| formula | symmetry | system | functional | distance between Sc and its nearest neighbor C in the +1 charge state [Å] | Sc displacement from the ideal lattice site, charge state +1 [Å] | distance between Sc and its nearest neighbor C in the 0 charge state [Å] | Sc displacement from the ideal lattice site, charge state 0 [Å] | distance between Sc and its nearest neighbor C in the -1 charge state [Å] | Sc displacement from the ideal lattice site, charge state -1 [Å] |
|---|---|---|---|---|---|---|---|---|---|
| C | Fd-3m | Sc on C's site | DFT-HSE06 | 1.82 | 0.47 | 1.84 | 0.40 | 1.86 | 0.10 |